Calculated properties

* MgMnF6 [P-31c]: HSE06 calculated minimum direct band gap 5.39 eV
* orthorhombic Y3Al3Ge2 [#63]: r²SCAN germanium electric field gradient (Vzz) 5.20 ×10²¹ V/m², quadrupole asymmetry parameter for germanium 0.24, modulus of the germanium nuclear quadrupole coupling e²Qq/h 24.6 MHz, highest-frequency Ge NQR line 4.09 MHz
* rhombohedral YIn3Te4 [#166]: r2SCAN+rVV10 calculated SOC-corrected band gap 0.00 eV
* FrGaSeS [P-1]: HSE06 calculated minimum direct band gap 3.60 eV, calculated SOC-corrected band gap 3.54 eV, calculated direct gap Eg,dir with spin-orbit coupling included 3.54 eV
* cubic FeCoGaSi [#216]: r²SCAN cell volume per atom 11.0 Å³/atom
* monoclinic Ti2Nb2Mo3 [#12]: r²SCAN ⟨V_Bader⟩(Ti) 10.9 Å3, ⟨V_Bader⟩(Nb) 17.0 Å3, ⟨V_Bader⟩(Mo) 19.8 Å3
* BaMgAg3 [P63/mmc]: r²SCAN mass per unit volume 6.25 g cm⁻³
* Ca3Au7Ge4 [C2/m]: r²SCAN Au 5d orbital occupancy per atom 9.7, occupied Au 5d band center relative to the Fermi level -4.91 eV, Ge 4s orbital occupancy per atom 1.7, occupied Ge 4s band center relative to the Fermi level -8.74 eV, Ge 4p orbital occupancy per atom 3.4, occupied Ge 4p band center relative to the Fermi level -3.34 eV